gas-phase dissociative electron attachment e⁻ + TiEt4 → TiEt3 + C2H5⁻ | B2GP-PLYP-D3(BJ)//ωB97X-D3(BJ) (remark: not checked against measurements) | thermochemical threshold energy at 0 K: 3.03 eV
gas-phase ion-pair formation e⁻ + NbCl5(PMe3) → NbCl5⁻ + PMe3⁺ + e⁻ | r²SCAN-D4//ωB97X-D3(BJ) (remark: not checked against measurements) | thermochemical threshold energy at 0 K: 5.83 eV
gas-phase dissociative ionization e⁻ + P(NH2)(NHtBu)2 → P(NH2)(NHtBu)⁺ + NHtBu + 2 e⁻ | r²SCAN-D4//ωB97X-D3(BJ) (remark: not checked against measurements) | thermochemical threshold energy at 0 K: 8.53 eV
gas-phase dissociative electron attachment e⁻ + Ni(OH)(iPr-amd) → Ni(OH) + iPr-amd⁻, iPr-amd: N,N'-diisopropylacetamidinato | PBE0-D3(BJ)//ωB97X-D3(BJ) (remark: not checked against measurements) | thermochemical threshold energy at 0 K: 1.98 eV
gas-phase dissociative ionization e⁻ + Y(NEtMe)2(OH) → Y(NEtMe)(OH) + NEtMe⁺ (rearranged) + 2 e⁻ | PBE0-D3(BJ)//ωB97X-D3(BJ) (remark: not checked against measurements) | thermochemical threshold energy at 0 K: 8.60 eV
gas-phase dissociative electron attachment e⁻ + YCl2(OiPr) → YCl(OiPr)⁻ + Cl | CCSD(T)//ωB97X-D3(BJ) (remark: not checked against measurements) | thermochemical threshold energy at 0 K: 4.02 eV
gas-phase dissociative ionization e⁻ + Fe(CO)4(NMe3) → Fe(CO)3(NMe3)⁺ + CO + 2 e⁻ | PBE0-D3(BJ)//ωB97X-D3(BJ) (remark: not checked against measurements; the double hybrid and the other functionals disagree; a ground state's spin is unsure) | thermochemical threshold energy at 0 K: 7.39 eV
gas-phase dissociative ionization e⁻ + CrO2(OH)(OiPr) → CrO2(OiPr) + OH⁺ + 2 e⁻ | ωB97M-V//ωB97X-D3(BJ) (remark: not checked against measurements; the double hybrid and the other functionals disagree) | thermochemical threshold energy at 0 K: 16.20 eV
gas-phase dissociative electron attachment e⁻ + VCl3(NEt2) → VCl3 + NEt2⁻ | r²SCAN-D4//ωB97X-D3(BJ) (remark: not checked against measurements) | thermochemical threshold energy at 0 K: 2.33 eV
gas-phase dissociative ionization e⁻ + Cr(C2Me2)(CO)4 → Cr(C2Me2)(CO)3⁺ + CO + 2 e⁻, C2Me2: 2-butyne | r²SCAN-D4//ωB97X-D3(BJ) (remark: not checked against measurements; a ground state's spin is unsure) | thermochemical threshold energy at 0 K: 9.43 eV
gas-phase dissociative electron attachment e⁻ + SeMe(NEt2) → Se(NEt2)⁻ + CH3 | CCSD(T)//ωB97X-D3(BJ) (remark: not checked against measurements) | thermochemical threshold energy at 0 K: 0.65 eV
gas-phase dissociative ionization e⁻ + SbH2(SMe) → SbH2 + SMe⁺ (rearranged) + 2 e⁻ | PBE0-D3(BJ)//ωB97X-D3(BJ) (remark: not checked against measurements) | thermochemical threshold energy at 0 K: 10.36 eV
gas-phase dissociative electron attachment e⁻ + PCl2(OSiMe3) → PCl(OSiMe3) + Cl⁻ | CCSD(T)//ωB97X-D3(BJ) (remark: not checked against measurements) | thermochemical threshold energy at 0 K: -0.04 eV
gas-phase dissociative electron attachment e⁻ + Sc(NH2)(NEtMe)2 → Sc(NH2)(NEtMe) + NEtMe⁻ | r²SCAN-D4//ωB97X-D3(BJ) (remark: not checked against measurements) | thermochemical threshold energy at 0 K: 3.01 eV
gas-phase ion-pair formation e⁻ + Pt(CO)3(PMe3) → Pt(CO)3⁻ + PMe3⁺ + e⁻ | ωB97M-V//ωB97X-D3(BJ) (remark: not checked against measurements) | thermochemical threshold energy at 0 K: 7.87 eV
the gas-phase ion-pair formation e⁻ + ZnMe(OAc) → Zn(OAc)⁺ + CH3⁻ + e⁻ | CCSD(T)//ωB97X-D3(BJ) (remark: not checked against measurements) | thermochemical threshold energy at 0 K: 11.08 eV